Calculated properties

- Cr$_{3}$Ru$_{3}$P$_{2}$ [Pm, #6], -1% equibiaxial strain in (010): DFT (PBEsol) longest Cr bond length in the first coordination shell 2.867 Å, strain component in the direction normal to (010) 1.084 %
- Co$_{2}$Ag$_{2}$AlSb [P3m1, #156]: DFT-LDA (remark: doubtful) electronic density of states near the Fermi level (within about 0.2 eV) 0.834 states/eV per atom
- AuCuAl$_{4}$ [Cccm, #66]: PET-OMat-S (machine-learned potential) formation energy from the elements -0.2 eV per atom
- SrAl$_{2}$SnO$_{6}$ [R32, #155], under 12 GPa pressure: DFT (PBEsol) lattice parameter a 5.173 Å, c-axis lattice parameter 12.66 Å, mass density 6.049 g/cm3, nearest-neighbor distance averaged over all atoms 1.926 Å, average nearest-neighbor distance at the 3-coordinate Sn site 2.035 Å
- Nb4CN3 [Pm]: DFT (PBE) lattice parameter a 5.367 Å, cell parameter along the b axis 3.098 Å, c-axis lattice parameter 6.047 Å, mass density 7.352 g/cm3, nearest-neighbor distance averaged over all atoms 2.060 Å, lattice angle β of the conventional cell 107.0 degrees
- half-Heusler YNiBi [F-43m]: HSE06 hybrid DFT theoretical E$_{gap}$ 0.3 eV
- Ge$_{3}$Sb$_{2}$Se$_{3}$Te$_{3}$ [C2/m, #12], +1.6% equibiaxial strain in (001): DFT-LDA electronic density of states near the Fermi level (within about 0.4 eV) 0.304 states/eV per atom, E$_{strain}$ 4.563 meV per atom, mean in-plane stress σ$_{∥}$ (positive = tensile) 1.672 GPa
- YScAlN$_{3}$ [Imm2, #44], [001] axis strained uniaxially by +3.6%: DFT-LDA (remark: doubtful: the gap is so narrow that the bands may be inverted) hole eff. mass (directional harmonic avg.) 0.398 mₑ
- WSiC2 [P63mc], +1.5% biaxial strain in the (0001) plane: PET-OMat-S (machine-learned potential) min. optical phonon freq. at Γ (imag. as negative) 56.99 1/cm
- VTaC$_{2}$ [P4/mmm, #123]: SevenNet-l3i5 (machine-learned potential) min. optical phonon freq. at Γ (imag. as negative) 113.0 1/cm
- CoRuGeSi [P4mm, #99], -2% equibiaxial strain in (110): r2SCAN meta-GGA electronic density of states near the Fermi level (within about 0.2 eV) 0.562 states/eV per atom, Fermi-surface average of v$_{F}$ 2.792 10⁵ m/s, E$_{strain}$ 14.92 meV per atom, mean in-plane stress σ$_{∥}$ (positive = tensile) -9.720 GPa
- B$_{5}$AlN$_{5}$P [P3m1, #156]: DFT-LDA electronic density of states near the Fermi level (within about 0.4 eV) 0.041 states/eV per atom